* wurtzite BeTe, antimony at the tellurium position (SbTe): r²SCAN+rVV10, against HSE06's band edges acceptor charge transition level referenced to the VBM 0.27 eV, deepest defect energy level (above the VBM or below the CBM, whichever is closer) 0.27 eV, acceptor PL peak energy 2.49 eV, classical capture barrier 11.10 eV
* orthorhombic Sc2GaAlTe6 in Pmn21, zinc at the gallium position (ZnGa): a hydrogen-like model (on r²SCAN's band mass) (remark: a hydrogen-like estimate) acceptor charge transition level referenced to the VBM 0.04 eV, deepest defect energy level (above the VBM or below the CBM, whichever is closer) 0.04 eV
* triclinic BiSc4IrSb4I30 in P1, magnesium at the scandium position (MgSc): r²SCAN+rVV10, against HSE06's band edges acceptor charge transition level referenced to the VBM 0.58 eV, deepest defect energy level (above the VBM or below the CBM, whichever is closer) 0.58 eV, acceptor PL peak energy 1.91 eV, classical capture barrier 3.59 eV
* trigonal BiW2S4Cl3 in P312, phosphorus at the sulfur position (PS): r²SCAN+rVV10, against HSE06's band edges acceptor charge transition level referenced to the VBM 0.27 eV, deepest defect energy level (above the VBM or below the CBM, whichever is closer) 0.27 eV, acceptor PL peak energy 1.63 eV, classical capture barrier 7.46 eV
* orthorhombic SiS2 in Ibam, boron at the silicon position (BSi): r²SCAN+rVV10, against HSE06's band edges (remark: relaxed again to an a axis 13% shorter than its try's) acceptor charge transition level referenced to the VBM 1.47 eV, deepest defect energy level (above the VBM or below the CBM, whichever is closer) 1.47 eV
* CsInTe2 in C2/c, Zn on In's site: r²SCAN+rVV10, against HSE06's band edges acceptor charge transition level referenced to the VBM 0.83 eV, deepest defect energy level (above the VBM or below the CBM, whichever is closer) 0.83 eV
* triclinic (COS)(CO2)7 in P1, nitrogen at the oxygen position (NO): r²SCAN+rVV10, against HSE06's band edges acceptor charge transition level referenced to the VBM 4.71 eV, deepest defect energy level (above the VBM or below the CBM, whichever is closer) 1.95 eV, acceptor PL peak energy 1.59 eV, classical capture barrier 1.75 eV
* tetragonal LiCuMg2Te2I2 in P-421m, lithium-on-magnesium antisite defect (LiMg): r²SCAN, against HSE06's band edges acceptor charge transition level referenced to the VBM 0.71 eV, deepest defect energy level (above the VBM or below the CBM, whichever is closer) 0.71 eV